When a surface Al atom (bonded to 3 O, and to N of the adsorbate; 0.3 Å above the adsorbate-free surface's top heavy atom; one of 3 alike) beside intact adsorbed W(NtBu)2(NMe2)2 on bare α-Al$_2$O$_3$ (0001) substrate (0.73 nm⁻² coverage) is calculated with HSE06 ΔSCF on r²SCAN+rVV10 geometries (remark: its lab check passed, but had no case like this; its calibration, in a metal, may not carry over), the Al 2p3/2 core-level binding energy (CLBE, from the surface's pre-adsorption vacuum level, aligned to one measured peak) is 78.13 eV.